Computed values

Crystal & Space group & Case & Method & Remark & Result \\
\hline
MgSc2In & C2/m & - & PET-MAD-S 1.6 (machine-learned potential) & - & volume per atom 22.5 Å³/atom \\
Mg5Ni(110) surface & P4/mmm & 8.8 Å thick film & r²SCAN & - & mean density of states in a window of roughly ±0.2 eV centred on E_F 0.526 states/eV per atom \\
HfMgPt2Sb2 & I-42d & - & mBEEF & doubtful: it includes the strain energy of another functional's geometry & enthalpy of formation -1.05 eV/atom \\
B8CrW5 & C2 & - & r²SCAN & - & mean density of states in a window of roughly ±0.4 eV centred on E_F 0.366 states/eV per atom; DOS spin polarization near E_F 7.81 %; maximum local spin moment 2.033 μ_B \\
C3GeSi4 & Pm & - & r²SCAN & - & volume per atom 12.4 Å³/atom \\
Cu3Au-type Cu3Pt & - & substitutional Ca on the Cu site, 1 in every 24 substituted & r2SCAN+SOC & doubtful: it includes the strain energy of another functional's geometry & substitutional energy 0.03 eV \\
CoNi2Cu & R-3m & (11-20) surface, 4.9 Å film & r²SCAN & - & WF 4.43 eV \\
Ag3PS4 & Pmn21 & Ga substituting for Ag (site 1 of 2), 1 in 12 & HSE & - & substitutional energy 0.32 eV \\
Bi2S2Se & Immm & (010) surface, 8.3 Å film & GGA-PBEsol & - & VBM depth below vacuum 5.34 eV \\
tetragonal zirconium(IV) oxide & - & substitutional Gd on the Zr site, 1 in every 8 substituted & GGA-PBEsol & - & total magnetic moment per cell 6 μ_B; maximum local spin moment 6.726 μ_B \\
Ga4IrRu2Sr & R-3m & - & rev-vdW-DF2 & - & mean density of states in a window of roughly ±0.4 eV centred on E_F 0.527 states/eV per atom \\
dicalcium stannate(100) surface & Pbam & 14.3 Å thick film & GGA-PBEsol & - & electron affinity (EA) 3.78 eV \\
IrO4Ti & - & (110) surface slab, thickness ≈ 9 Å, indexed as {100} in the underlying tetragonal cell, Se substituted for the outermost O & HSE & - & mean density of states in a window of roughly ±0.2 eV centred on E_F 0.256 states/eV per atom \\
In3Al3P5As & P1 & neutral As-on-In antisite (site 1 of 3), 24-atom cell, from the pure elements & HSE & doubtful: it includes the strain energy of another functional's geometry & ΔE_f 2.30 eV \\
YNiAl3 & Pnma & (001) surface, 10.6 Å film & r²SCAN & - & ⟨d_NN⟩ 2.502 angstrom; slab thickness d between the centres of the outermost atoms 9.885 angstrom; minimum distance between any two atoms 2.297 angstrom \\
Hf2N2Ti & C2/m & - & r²SCAN & - & mean Hf–neighbor distance (4 nearest neighbors) 2.252 angstrom \\